zinc-blende AlAs (F-43m), O on As's site next to interstitial H, charge +2 / r²SCAN (remark: such values missed their lab check; one k-point can split like atoms by about 0.3 eV) / initial-state As 3d BE shift vs. the perfect crystal (avg. of 2 atoms, 3.2 Å from defect center) 0.52 eV / As 3d XPS binding energy shift from the pristine host (initial-state approximation, one atom 3.4 Å away from the defect center) 0.91 eV / initial-state As 3d BE shift vs. the perfect crystal (avg. of 2 atoms, 3.9 Å from defect center) 0.66 eV / initial-state As 3d BE shift vs. the perfect crystal (avg. of 2 atoms, 4.0 Å from defect center) 0.56 eV / initial-state As 3d BE shift vs. the perfect crystal (avg. of 2 atoms, 4.4 Å from defect center) 0.80 eV / As 3d XPS binding energy shift from the pristine host (initial-state approximation, one atom 5.0 Å away from the defect center) 0.78 eV